{"compound": "monoclinic hafnium oxide", "space_group": "P2_1/c", "system": "Ca–H complex (Ca_Hf–H_i), overall spin moment 1 μB when the defect charge is 0, 0 μB when it is -1", "method": "DFT-HSE06", "remark": "one charge is never the lowest (negative U); the host also self-traps holes; from an extrapolated curve; such barriers missed their lab check, and real ones can be far lower", "classical hole-capture energy barrier from the crossing of the configuration-coordinate curves, initial charge -1 [eV]": 0.07, "hole capture barrier from Marcus theory (initial charge state -1) [eV]": 0.09}
{"compound": "α-alumina", "system": "vanadium-on-Al substitution, overall spin moment 1 μB when the defect charge is +1, 2 μB when it is 0", "method": "DFT-HSE06", "remark": "from an extrapolated curve; such barriers missed their lab check, and real ones can be far lower", "classical hole-capture energy barrier from the crossing of the configuration-coordinate curves, initial charge 0 [eV]": 0.52}
{"compound": "rutile (titanium dioxide)", "system": "Ir-on-Ti substitution, overall spin moment 3 μB when the defect charge is +2, 2 μB when it is +1", "method": "DFT-r2SCAN", "remark": "depends on the cell's size; the host also self-traps holes; such barriers missed their lab check, and real ones can be far lower", "classical hole-capture energy barrier from the crossing of the configuration-coordinate curves, initial charge +1 [eV]": 0.01, "hole capture barrier from Marcus theory (initial charge state +1) [eV]": 0.01}
{"compound": "α-quartz silica", "system": "P–vacancy complex (P_Si–V_Si), overall spin moment 2 μB when the defect charge is +1, 1 μB when it is 0", "method": "DD-r²SCAN", "remark": "one vibration describes it poorly; such barriers missed their lab check, and real ones can be far lower", "classical e⁻ capture barrier (CCD curve crossing, q_initial = +1) [eV]": 1.48, "electron capture barrier from Marcus theory (initial charge state +1) [eV]": 0.50, "hole capture barrier from Marcus theory (initial charge state 0) [eV]": 0.01}
{"compound": "aluminum nitride", "system": "Si–vacancy complex (Si_Al–V_Al), net magnetization 2 μB (q = +2), 3 μB (q = +1), metastable geometry for q = +2", "method": "HISS", "remark": "may be a broken-symmetry spin state; the spin is unsure; the pair isn't bound at some charges; the carrier changes its orbital on the way; such barriers missed their lab check, and real ones can be far lower", "classical hole-capture energy barrier from the crossing of the configuration-coordinate curves, initial charge +1 [eV]": 0.01, "hole capture barrier from Marcus theory (initial charge state +1) [eV]": 0.01}